{"compound": "gas-phase ligand-exchange reaction WHF5 + BH3 → WH2F4 + BH2F", "method": "ωB97X-D3(BJ)", "reaction entropy at 298 K and 1 bar [J/(mol K)]": 5.1, "zero-point contribution to the reaction enthalpy [kJ/mol]": 6.3}
{"compound": "reaction chd* → cyclo[CH2CHCHCHCHCH]* + H* on Rh(111) precovered with 1.3 hfac per nm²", "system": "1.57 nm² cell, chd: 1,3-cyclohexadiene, hfac: hexafluoroacetylacetonate", "method": "rev-vdW-DF2", "remark": "this method missed its lab check on clean surfaces' barriers; any barrier to entering the layer is left out", "energy of the transition state relative to the gas-phase reactant [eV]": -2.38}